Simulation summary

Pd2InGa in P4/mmm was studied in WC (remark: doubtful), where its DOS near E$_{F}$ (about ±0.2 eV) equals 0.420 states/eV per atom and its average electron speed at the Fermi level equals 6.651 10⁵ m/s. C$_{2}$TaW$_{2}$ in Immm, No. 71 was studied in DFT-PBEsol, where its DOS near E$_{F}$ (about ±0.2 eV) equals 0.334 states/eV per atom, its polycrystalline shear modulus in the Voigt-Reuss-Hill approximation equals 176.6 GPa, its polycrystalline Young's modulus (Hill) equals 445.6 GPa, its Poisson's ratio (Voigt–Reuss–Hill average) equals 0.262, its polycrystalline longitudinal sound velocity equals 5.840 km s⁻¹ and its v$_{t}$ (polycrystal) equals 3.317 km s⁻¹. N$_{2}$ScZr in P4/mmm, No. 123 was studied in optB88-vdW, where its DOS near E$_{F}$ (about ±0.2 eV) equals 0.230 states/eV per atom and its average electron speed at the Fermi level equals 8.468 10⁵ m/s. Within DFT-r2SCAN, AuZnZr in I4mm, No. 107 is found to have a DOS near E$_{F}$ (about ±0.2 eV) of 0.764 states/eV per atom, an average electron speed at the Fermi level of 4.398 10⁵ m/s, a polycrystalline shear modulus in the Voigt-Reuss-Hill approximation of 34.55 GPa, a polycrystalline Young's modulus (Hill) of 95.12 GPa, an elastic stiffness c11 of 140.1 GPa and an elastic stiffness c12 of 123.7 GPa. Within DFT-r2SCAN, NiPt$_{2}$Zn in Cmmm, No. 65 is found to have a DOS near E$_{F}$ (about ±0.2 eV) of 0.888 states/eV per atom, an average electron speed at the Fermi level of 3.662 10⁵ m/s, a direction-averaged Drude plasma frequency of 5.869 eV and a ρ × λ (directional average) of 6.883 10⁻¹⁶ Ω m². MoSnW in I4/mmm, No. 139 (at a pressure of 3 GPa) was studied in DFT-PBEsol, where its DOS near E$_{F}$ (about ±0.2 eV) equals 0.324 states/eV per atom. InNb$_{3}$ in Pm-3n, No. 223 (at a pressure of 6 GPa) was studied in DFT-r2SCAN, where its DOS near E$_{F}$ (about ±0.2 eV) equals 1.419 states/eV per atom. AsFe$_{3}$Pt$_{3}$Sb$_{2}$ in P-6, No. 174 (cell parameters taken from Fe$_{3}$Ni$_{3}$Sb$_{2}$As) was studied in DFT-HSE06, where its DOS near E$_{F}$ (about ±0.2 eV) equals 0.287 states/eV per atom, its degree of spin polarisation around E$_{F}$ equals -3.00 % and its maximum local spin moment equals 2.971 Bohr magnetons.